With GGA-PBEsol, we obtain for Ca$_2$Ir$_3$As$_4$ (P4mm) (same cell size and shape as Ca$_2$Co$_3$As$_4$) a density of states within about 0.2 eV of the Fermi level of 0.399 states/eV per atom.

With N12-SX, we obtain for Sn$_2$MnTe$_4$ (C2/m) (up-up-down magnetic order) a calculated band gap of 0.00 eV.

With r²SCAN, we obtain for Ni$_2$Au$_3$CuSn$_6$ (P-31m) (ordered P-31m structure with 67% unlike-atom pairs) a volume of 19.9 Å³/atom.

With GGA-PBEsol, we obtain for Al$_6$P$_4$SbAs (C222) a formation energy of -0.44 eV/atom.

Calculations on C$_{22}$H$_{14}$N$_2$ (P2$_1$/c) with HSE06+D3(BJ) (remark: without LO-TO splitting) yield a highest zone-center phonon of 3618 cm-1.

Calculations on WMoO$_6$ (R3m) (-1.5% (0001) biaxial strain, out-of-plane dimension fixed) with vdW-DF-C09 yield an electron effective mass of 0.74 m_e.

With RPA@PBEsol, we obtain for NbAl$_3$CN$_3$ (P3m1) (remark: doubtful: it includes the strain energy of another functional's geometry) a formation energy of -0.74 eV/atom.

With TM, we obtain for In$_2$GaTe$_2$S (P4mm) (at a pressure of 1 GPa) a density of states within about 0.2 eV of the Fermi level of 0.382 states/eV per atom.

Calculations on Ta$_2$Ir$_5$RuSi$_4$ (I4/mmm) with HISS yield a density of states within about 0.4 eV of the Fermi level of 0.207 states/eV per atom.

With GGA-PBEsol, we obtain for MnFe14Si (Cmmm) (+1.5% uniaxial strain along [100]) a magnetic moment of 1.83 μB/atom.

With r²SCAN, we obtain for Ba2IrZnO6 (Fm-3m) a largest spin moment on one atom of 1.571 μB.

Calculations on TaSn$_3$Se$_6$Te$_2$ (P-6m2) with rev-vdW-DF2 yield a density of 6.902 g/cm³, a mean distance to the nearest neighbour of 2.815 Å, a lattice constant a of 3.812 Å, a lattice constant c of 24.21 Å and a mean distance from the Sn site to its 6 nearest neighbours of 2.815 Å.

With GGA-PBEsol, we obtain for LiRuO$_3$ (P2$_1$/c) (remark: doubtful) a largest spin moment on one atom of 0.000 μB.

Calculations on rhodium diantimonide (P2$_1$/c) ([100] axis strained uniaxially by +2.4%) with HSE yield a calculated band gap of 0.00 eV.

With SevenNet-0 (machine-learned potential), we obtain for Zr$_3$AlN (Cmcm) (+0.8% isotropic strain within the (010) plane) an energy relative to the unstrained cell of 1.113 meV/atom and a mean in-plane stress, positive in tension of 1.246 GPa.

With r²SCAN, we obtain for Pb7Si (P-4m2) (remark: doubtful) a density of states within about 0.2 eV of the Fermi level of 0.275 states/eV per atom.

With OFR2, we obtain for Li2PtF6 (Fm-3m) (remark: doubtful) a hole mass (harmonic mean over directions) of 2.928 m_e.

Calculations on YZn$_2$AlGa (P222$_1$) with r2SCAN-L (remark: doubtful: it includes the strain energy of another functional's geometry) yield an energy relative to the Pma2 order of -0.264 meV/atom.

Calculations on SrPdBr$_6$ (R-3m) with r²SCAN yield a formation energy of -1.19 eV/atom.

Calculations on Ga4Al2P3As3 (Pm) (+1.2% uniaxial strain along [100]) with r²SCAN yield a hole mass (harmonic mean over directions) of 0.213 m_e, an energy relative to the unstrained cell of 1.283 meV/atom and a uniaxial stress, positive in tension of 1.607 GPa.

With HSE06@PBE, we obtain for GaB3N4 (Imm2) (at 6 GPa) a calculated band gap of 2.32 eV.

With PET-OMAD-S (machine-learned potential), we obtain for Sc$_8$Au$_6$ZnIn (C2/m) (remark: without LO-TO splitting) a highest zone-center phonon of 240 cm-1.

With SCAN, we obtain for LiAg2BiCl6 (R3) an electron effective mass of 0.90 m_e.

With HSE, we obtain for In$_3$Ga$_2$As$_3$Sb$_2$ (Imm2) ([010] axis strained uniaxially by -1.5%) a calculated smallest direct gap of 0.281 eV.

With PET-OMat-S (machine-learned potential), we obtain for Ti$_3$ZrBi$_2$P$_2$ (P-6m2) (ordered P3m1 structure with 23% unlike-atom pairs) a volume of 19.8 Å³/atom.

Calculations on LiAgSO$_4$ (I-4) with GGA-PBEsol (remark: doubtful) yield a hole mass (harmonic mean over directions) of 8.233 m_e.

With GGA-PBEsol, we obtain for Ta$_2$MnSe$_4$ (C2/m) (ferromagnetic alignment) a density of states within about 0.4 eV of the Fermi level of 0.465 states/eV per atom, a spin polarisation near the Fermi level of 3.84 % and a largest spin moment on one atom of 3.906 μB.

With r²SCAN, we obtain for Rb$_2$NbI$_6$ (Fm-3m) a bulk modulus of 12 GPa.

Calculations on C$_7$H$_8$S (P2$_1$) (+2.4% isotropic strain within the (010) plane) with M08-HX yield a calculated band gap of 6.75 eV.

With EAM (force field), we obtain for Zr$_5$Fe (C2/m) a shear modulus (Hill average) of 30.90 GPa, a Young's modulus (Hill average) of 84.71 GPa, a Poisson's ratio (Hill average) of 0.371, a longitudinal speed of sound in a polycrystal of 4.665 km/s, a transverse speed of sound in a polycrystal of 2.115 km/s and an elastic Debye temperature of 259.3 K.

Calculations on strontium hafnium selenide (Amm2) with HSE yield a volume of 28.3 Å³/atom.

With HSE06+D3, we obtain for C7H9NO2S (P1) (at 1 GPa) a calculated band gap of 5.08 eV.